GaN:Y (8.33 cat%), layered hexagonal structure with the layers fixed flat, epitaxially strained to the (0001) plane of the wurtzite phase at 0% biaxial strain, single Ga44Y4N48 SQS; HSE06 on r²SCAN+rVV10 geometries (remark: not checked against measurements); E_VBM − E_VBM(wurtzite film), aligned at the anions 0.28 eV; conduction-band minimum (CBM) position vs. that of the WZ film, with energies lined up at the anions 0.15 eV
a Si dangling bond (backed by three Si) near the interface of La-doped HfO2/SiO2 on Si(001), 0.7 Å into the Si from interface 4, the lower (001) face of Si against SiO2; HSE06 (remark: one site in one model; this method failed its lab check); spacing of the (q/q−1) and (q+1/q) charge transition levels, U_eff = ε(q/q−1) − ε(q+1/q), at q = 0 0.90 eV
O vacancy near the interface of a-Al2O3 on In2O3(001) in the bixbyite (Ia-3) structure, distance to interface 1 = 0.1 Å, in a-Al2O3, nearest neighbors 2 × Al, 2 × In; HSE06 (remark: one site in one model); total spin magnetic moment (q = +1) 1 μ_B; min. Al-In distance across vacancy (charge state +1) 3.40 Å; largest Hirshfeld atomic magnetic moment, on In, in charge state +1 0.29 μ_B
a-Al2O3 with an OH site density of 7.2 sites/nm², reaction O-H* + MoO2Br2 → O-MoO2Br* + HBr, in-plane cell area 1.11 nm²; ωB97M-V//r²SCAN+rVV10 (remark: r2SCAN+rVV10 missed its lab check on barriers; one patch of a glass that a learned potential made; other bonds change too; the slab has a lower form); apparent activation energy relative to the separated reactants -0.92 eV
IGZO (InGaZnO4) in P2/m, substitutional P on the O site, ordered cation arrangement, O site bonded to 2 Ga and 2 Zn at 2.03 Å on average, net magnetization 1 μB (q = +2), 0 μB (q = +1); HSE06 + one-dimensional multiphonon theory (remark: one charge is never the lowest (negative U); depends on where the coupling is taken; such values missed their lab check badly, and real capture can be far faster); hole trapping cross-section at 300 K, direct multiphonon mechanism, trap charge +1 before capture 1.7e-18 cm²; hole trapping cross-section at 150 K, direct multiphonon mechanism, trap charge +1 before capture 1.3e-19 cm²; hole trapping cross-section at 450 K, direct multiphonon mechanism, trap charge +1 before capture 5.7e-18 cm²; hole capture coefficient C_p at 300 K by direct multiphonon capture, initial charge state +1 1.4e-11 cm³/s; activation energy of the hole capture cross section near 300 K for charge state +1 0.08 eV
Al3Sc in Pm-3m, interstitial O; RPBE (remark: not checked against measurements); defect formation energy relative to the lowest-energy O site at the Al-rich limit where a native defect becomes spontaneous 0.22 eV; defect formation energy relative to the lowest-energy O site at the Sc-rich limit where a native defect becomes spontaneous 0.00 eV; E_f − E_f,min for O sites at mid-range chemical potentials 0.00 eV
gas-phase reaction [MgMe2]2 → 2 MgMe2; a collision-limit estimate on r²SCAN-D4//PBE0-D3(BJ) (remark: not checked against measurements); upper-bound log10 k(p→∞) at 200 °C, with k in s⁻¹ 3.7; upper-bound log10 k(p→∞) at 300 °C, with k in s⁻¹ 6.0; upper-bound log10 k(p→∞) at 400 °C, with k in s⁻¹ 7.5
an adlayer of CH3 on Ni-terminated δ-Ni2Si(100) (axes b < a < c), 1.05 nm² cell; rev-vdW-DF2 (remark: not checked against measurements; the surface itself rearranges); E_ads per adsorbate at 11.5 nm⁻² (average, negative = bound) -1.47 eV
amorphous In-Ga-Zn oxide (In:Ga:Zn = 4:2:3), metal atom (of those within 4 Å) whose 1s level changes most at an O vacancy (charge +2); r2SCAN (remark: such values missed their lab check; a learned potential made the glass; some sites aren't minima in HSE06; some sites include a lasting rearrangement of the glass); arithmetic mean of the unsigned ⁶⁷Zn quadrupole couplings C_Q (eQV_zz/h) at 11 such zinc sites 35.7 MHz; smallest magnitude of C_Q = e²qQ/h for ⁶⁷Zn among 11 sites where the species is Zn 12.2 MHz; greatest magnitude of C_Q = e²qQ/h for ⁶⁷Zn among 11 sites where the species is Zn 59.6 MHz; standard deviation (1σ) of the magnitude of the ⁶⁷Zn quadrupolar coupling constant C_Q over 11 Zn sites 15.2 MHz; size of the quadrupole coupling C_Q of ⁶⁷Zn (mean over the 3 sites where it's bonded to 3 O) 54.2 MHz; size of the quadrupole coupling C_Q of ⁶⁷Zn (mean over the 8 sites where it's bonded to 4 O) 28.8 MHz
WSi2 (C11b), (114)[1-10] symmetric tilt GB, Cl on Si site, solute coverage of one atom per 0.82 nm²; RPBE (remark: not checked against measurements); solute-induced change in the work of separation per solute atom in the Rice-Wang model, lowest-energy site on either fracture surface (negative = embrittling) -3.84 eV
F on O's site in amorphous In-Ga-Zn oxide (In:Ga:Zn = 1:3:2), at an O site originally bonded to Ga at 1.86 Å, Ga at 1.89 Å, In at 2.19 Å; HSE06 (relaxed in HSE06) (remark: a learned potential made the glass; not checked against measurements; one site in one model; includes a lasting rearrangement of the glass); (+/-) transition level below the conduction band -0.22 eV
Si(111), with one H on each top Si atom, etch step (*Si)3SiH + HF(g) + H2O(g) → (*Si)3SiF + H2(g) + H2O(g) (HF replacing H, with H2O as the proton's relay), 1.15 nm² cell; ωB97M-V//r²SCAN+rVV10 (remark: not checked against measurements); coadsorption energy of the two molecules before reaction (negative = bound) -0.63 eV; net reaction energy including product desorption, relative to the separated reactants -0.94 eV; reaction energy from the separated reactants to the adsorbed products, before desorption -1.20 eV; E_des of both gaseous products 0.27 eV
platinum cluster (n = 6) on a monolayer WS2 support, lowest-energy 2D structure, lying flat; r²SCAN+rVV10; shortest Pt-Pt internuclear distance in the cluster 2.54 Å; nearest-neighbour distance to surface S 2.21 Å; net Bader charge of the cluster -0.07 e; net spin magnetization of the cluster by Hirshfeld partitioning 1.4 μ_B; E_adh, frozen free-cluster reference (positive = bound) 4.15 eV
HfO2:Ca (6.25 cat%) in the monoclinic P21/c phase with compensating V_O on 3.12% of sites, +2% biaxial strain relative to the polar phase's (001) plane, lowest-energy orientation for this phase, one Hf30Ca2O62 SQS cell; r2SCAN (remark: not checked against measurements); smallest of the three pseudocubic lattice parameters 5.135 Å; intermediate-length cell edge in the pseudocubic setting 5.149 Å; longest pseudocubic lattice constant 5.362 Å
a 5-layer stack of MoS2 in AbA BcB CbC AcA CbC stacking, sites lettered from the bottom, anions in capitals; rev-vdW-DF2 with spin-orbit coupling (remark: not checked against measurements); valence band maximum at the Γ point with respect to the top-surface vacuum level -5.549 eV; fraction of the VBM state localized on layer 1 from the bottom 6 %; fraction of the VBM state localized on layer 2 from the bottom 28 %; fraction of the VBM state localized on layer 3 from the bottom 39 %; fraction of the VBM state localized on layer 4 from the bottom 22 %; fraction of the VBM state localized on layer 5 from the bottom 5 %
HZO (HfZrO4) in Pc, Al–N complex (Al_Hf–N_O), ordered alloy, lowest-energy configuration for each charge state; DD-r²SCAN (remark: the pair may not be bound; not checked against measurements); P_min (q = -2, E_F at VBM), lowest principal value of the elastic dipole tensor P_ij (P > 0 for expansion) -4.4 eV; intermediate principal value of the elastic dipole tensor (positive = expansive) for charge state -2, Fermi level at the VBM -1.3 eV; largest elastic dipole eigenvalue at charge -2, Fermi energy at the valence-band maximum (positive if the lattice expands) 8.6 eV
a-In–Ga–Zn–O with cation ratio In:Ga:Zn = 2:2:1, O atom (bonded to 3 In and 1 Ga; to 3 In without the defect; 3.15 Å from the defect) at interstitial H (charge -1; as a hydroxyl; nearest metals Ga at 2.4 Å, In at 2.6 Å, In at 2.7 Å, In at 3.2 Å and In at 3.2 Å); r2SCAN (remark: such values missed their lab check; a learned potential made the glass; metals trap two of the electrons, and in HSE06 such forms are almost never as stable as charge +1; includes a lasting rearrangement of the glass); ¹⁷O quadrupole coupling constant (C_Q) -1.29 MHz; quadrupolar asymmetry parameter η_Q 0.24
amorphous SiO2 with a free OH density of 1.4 nm⁻², etch step (*O)SiF3 + HF(g) → *OH + SiF4(g) (HF breaking the last Si-O back bond; once the site has reacted with 2 HF), reaction site: Si, initial bonds to F: 1.56, 1.57 and 1.58 Å, to O: 1.59 Å, bond broken: 1.59 Å, cell area: 1.45 nm²; transition-state theory on RPBE//r²SCAN+rVV10 (remark: r2SCAN+rVV10 missed its lab check on barriers; one patch of a glass that a learned potential made; one site of one small amorphous model; the surface is metastable, as it has a lower form); log base 10 of the number of barrier crossings per second per open site from the gas at 25 °C and 1 Torr -16.0; log base 10 of the number of barrier crossings per second per open site from the gas at 250 °C and 1 Torr -8.1; log base 10 of the number of barrier crossings per second per open site from the gas at 600 °C and 1 Torr -3.8
P-doped Ge (Fd-3m, 8.1×10²⁰ cm⁻³, 1.85 at.% substitutional P), periodic charge-neutral doping, pristine r2SCAN lattice constants; r2SCAN (remark: rough, as the carriers share unlike valleys); mean Δa/a_0 (free cell) 0.062 %; relative change in lattice parameter per unit dopant concentration 0.77 Å³
peroxide center from intrinsic hole trapping (q = +2) in amorphous indium-gallium-zinc oxide with a metal atom ratio of 1:4:1, on atoms within a few Å of an O site at the VBM, initial bond lengths O–Ga 1.86 Å and O–Zn 2.01, 2.03, 2.19 Å; HSE06 (remark: a learned potential made the glass; not checked against measurements, and a related check on crystals missed; one site in one model); (2+/0) transition level below the conduction band 2.04 eV; (2+/0) transition level above the valence band 0.95 eV
gas-phase reaction Ge(dmamp)2 + NH3 → Ge(NH2)(dmamp) + Hdmamp, dmamp: 1-dimethylamino-2-methyl-2-propoxo; transition-state theory on ωB97M-V//PBE0-D3(BJ) (remark: not checked against measurements; the barrier from the reactants' complex may be much higher); log10 of the pseudo-first-order rate constant in s⁻¹ at 100 Pa of co-reactant and 200 °C -7.8; log10 of the pseudo-first-order rate constant in s⁻¹ at 100 Pa of co-reactant and 300 °C -6.1; log10 of the pseudo-first-order rate constant in s⁻¹ at 100 Pa of co-reactant and 400 °C -4.8
wurtzite gallium nitride, substitutional Hg on the Ga site, q = -1; r2SCAN; off-centre shift of mercury relative to the lattice site 0.05 Å
excess oxygen atom in a-Ti35Al15N50, in one cell, at the highest saddle of the easiest endless path, with nearby atoms Ti 1.80, Ti 1.94, N 2.41 Å away, without zero-point energy; PBEsol on rescaled r²SCAN geometries (remark: not checked against measurements; a most stable site has a host atom moved to another place, and a lower one may have been missed; for H in metallic glasses such barriers are mostly above the measured ones; a learned potential made the glass); activation energy for diffusion Q_d 3.16 eV
gaseous PO2I, name: iododioxophosphorus; PBE0-D3(BJ)//ωB97X-D3(BJ) (remark: not checked against measurements); vertical ionisation energy (VIE) 10.79 eV; AIE 10.62 eV; vertical electron affinity 1.08 eV; AEA 2.44 eV; first VDE of the corresponding monoanion 3.48 eV
AsH3 adsorbed on bare Ge(100), with buckled dimers (p(2×2)), coverage 0.78 per nm², reacted: split into AsH2 (on Ge) and H (on Ge), 1 As-H bond opened; RPBE-D3//r²SCAN+rVV10 (remark: the same calculation in r2SCAN+rVV10 missed its lab check; other products may be lower); energy of reactive adsorption from the gas phase, negative for exothermic adsorption -1.18 eV
reaction Mo(CH2CHCH2)Cp(CO)2* → MoCp(CO)2* + CH2CHCH2* on Mo(110) precovered with 1.7 (Cp) per nm², slab cell with a surface area of 1.75 nm²; rev-vdW-DF2 (remark: this method missed its lab check on clean surfaces' barriers; an adsorbed state may be short-lived; no saddle, as the path falls straight to the products); E_a along the proposed path (from the adsorbed reactant) 0.05 eV
dissociative electron attachment to gas-phase HfBr yielding Br⁻ and Hf; PBE0-D3(BJ)//ωB97X-D3(BJ) (remark: not checked against measurements; an atom's spin-orbit lowering may be too small); reaction threshold energy from thermochemistry at 0 K 1.08 eV
amorphous hydrogenated silicon carbide (a-SiC:H) containing 42 at.% hydrogen (Si40C44H60 model), reaction Si-CH3 + H2O → Si-OH + CH4 of one molecule with one Si-CH3 bond, at one 1.88 Å bond picked for a low transition state, with the attacked Si bonded to 2 C and 2 Si, and the leaving C to 3 H and 1 Si at angles of 108°, 109° and 114° to the bond; r²SCAN+rVV10 (remark: this method missed its lab check on reaction energies; the glass is a bond-switching model); free energy change of the reaction at 25 °C with the by-product evolved as gas and every gaseous species at 1 bar -1.25 eV; free energy change of the reaction at 400 °C with the by-product evolved as gas and every gaseous species at 1 bar -1.21 eV; free energy change of the reaction at 900 °C with the by-product evolved as gas and every gaseous species at 1 bar -1.14 eV
adsorbed AlCl3 on a bare monoclinic HfO2 (001) surface, adsorbed as the whole molecule, 0.95 per square nanometre; r²SCAN+rVV10 (remark: the surface is metastable, as it has a lower form; at best metastable, as a reacted form is lower in r2SCAN+rVV10); E_def(surface) 2.05 eV; E(adsorbate in adsorbed geometry) − E(relaxed free adsorbate) 2.52 eV; adsorbate-surface interaction energy E_int at the adsorbed geometry -8.22 eV; non-local van der Waals contribution to the adsorption energy -0.50 eV; zero-point energy change upon adsorption (ΔZPE) 0.06 eV; highest harmonic wavenumber of the adsorbate 653 cm⁻¹
Al–N bond cleavage in Al(OH)2(H2O)-NHAl(OH)2(H2O) (a cluster model of AlN) by H2PO4⁻ in aqueous solution, 3 extra explicit H2O, [etchant] = 1 M, incoming ligand coordinates to the metal first; PBE0-D3(BJ)/SMD//B3LYP-D4 (remark: this method missed its lab check; the metal has fewer neighbors than in many solids, so may react far more easily than its film; the metal may hold too few waters; ωB97M-V's barriers on metals are below measured ones; forms with a further bridge, which can be much lower, were left out); effective activation Gibbs energy at 25 °C (maximum rise above the lowest preceding minimum, reactants included) 43.4 kJ mol⁻¹; log10(k_Eyring/s⁻¹) per bond at 25 °C with 1 mol/L etchant 5.2
AlCl3 adsorbed on bare Ir(111), coverage 0.98 per nm², intact; r²SCAN+rVV10 (remark: this method missed its lab check); adsorption energy relative to ½ Al2Cl6 -1.55 eV
reaction [Cu(H2O)6]²⁺ + C2H8N2 ⇌ [Cu(C2H8N2)(H2O)3]²⁺ + 3 H2O in aqueous solution, ligand, in any protonation state: ethylenediamine; ωB97M-V/SMD//B3LYP-D4 with 12 explicit outer waters (remark: this method missed its lab check; the method's mean absolute error on like measurements is 1.8 log units; a structure keeps a stray imaginary mode); log₁₀ K_bind (25 °C) 14.0; standard reaction Gibbs energy at 25 °C -80.1 kJ mol⁻¹